SnPt2S6 [P-31m, No. 162] by GLLB-SC -> electron band mass 0.77 m₀
KMgNiO6I [P312] by PBEsol -> electron band mass 0.75 m₀
cubic Rb2AgSbCl6, (111)-plane biaxial strain: -1.2% by PBEsol -> electron band mass 0.35 m₀
Ba2HgIn2O6 [R-3m, No. 166] by PBEsol -> electron band mass 0.21 m₀
SrBiCuSe3 [Cmcm], on the lattice of SrBiCuS3 by PBE+D3(BJ) (remark: doubtful) -> electron band mass 0.28 m₀
Pb3SnTi2O9 [Cm, No. 8] by r2SCAN (remark: doubtful) -> electron band mass 1.63 m₀
Al4P3As [P-4m2, No. 115], (001)-plane biaxial strain: +1.5% by LDA+SOC (remark: doubtful) -> electron band mass 0.34 m₀
HfO2 [C2/m], +1.6% biaxial strain in the (100) plane, other dimensions held by GLLB-SC -> electron band mass 2.19 m₀
MgZnO2 [Pmc21, No. 26] by r2SCAN -> electron band mass 0.30 m₀
HfTiO4 [I-4m2] by r2SCAN -> electron band mass 0.84 m₀
aluminum arsenide (AlAs), (001)-plane biaxial strain: -0.5% by WC (remark: doubtful) -> electron band mass 0.31 m₀ [observed: unstrained AlAs (F-43m): electron mass = 0.71 m_e (density-of-states, X minimum)]
Li2ZnSnS4 [I-4] by PBE -> electron band mass 0.37 m₀
Rb3As5O9 [P31m, No. 157] by LDA -> electron band mass 0.62 m₀
SrHfTa2O8 [Cm], +1.5% biaxial strain in the (001) plane, other dimensions held by PBEsol -> electron band mass 1.20 m₀
Mo2SSe3 [P3m1, No. 156], (0001)-plane biaxial strain: -1% by GFN1-xTB (tight binding) (remark: doubtful: it relaxed to a cell whose proportions differ from the given one's by over 8%) -> electron band mass 0.94 m₀
Y2ScInN4 [I-4m2], +1.5% biaxial strain in the (001) plane by PW91 -> electron band mass 0.34 m₀